Sc3Ga5BAl3N12 [P31m], (10-10) in-plane biaxial strain of -3%, no out-of-plane cell relaxation by GGA-PBEsol => frequency of the lowest Γ-point optical mode (negative values denote imaginary frequencies) 73.06 cm^-1
Bi2Te3, atomically thin sheet, biaxially strained in plane by -1% by GGA-PBEsol => frequency of the lowest Γ-point optical mode (negative values denote imaginary frequencies) 38.01 cm^-1
ordered Cd0.5Zn0.5O [R3m], +3% [0001] uniaxial strain, lateral dimensions fixed by PET-OMat-S (machine-learned potential) => frequency of the lowest Γ-point optical mode (negative values denote imaginary frequencies) 70.46 cm^-1
ordered In0.4Ga0.2Al0.4P [Cm] by GFN1-xTB (tight binding) => frequency of the lowest Γ-point optical mode (negative values denote imaginary frequencies) 56.26 cm^-1
PbFe2SrO6 [P4/mmm] by PET-OMat-S (machine-learned potential) => frequency of the lowest Γ-point optical mode (negative values denote imaginary frequencies) 30.22 cm^-1
YLaO3 [P3m1] by GGA-PBEsol => frequency of the lowest Γ-point optical mode (negative values denote imaginary frequencies) 119.6 cm^-1, average ε_∞ 4.717, long-wavelength index of refraction (isotropic average) 2.172, birefringence Δn (n_e − n_o) -0.039
ordered Cd0.25Hg0.25Zn0.5S [P3m1] by MACE-MPA-0 (machine-learned potential) => frequency of the lowest Γ-point optical mode (negative values denote imaginary frequencies) 27.89 cm^-1
NaAsNF [R3m] by PET-MAD-S 1.6 (machine-learned potential) => frequency of the lowest Γ-point optical mode (negative values denote imaginary frequencies) 110.0 cm^-1